Computed values

With r²SCAN with the gap of HSE06, with independent particles, we obtain for Nb$_2$Ca$_4$O$_9$ (P2$_1$/c, No. 14) a highest principal refractive index n$_{max}$ (λ → ∞) of 2.04 and a single-oscillator energy E$_0$ of 8.8 eV.

Calculations on arsenic triselenide (Pnma, No. 62) with r²SCAN with the gap of HSE06, with independent particles yield a highest principal refractive index n$_{max}$ (λ → ∞) of 4.52 and a single-oscillator energy E$_0$ of 2.8 eV.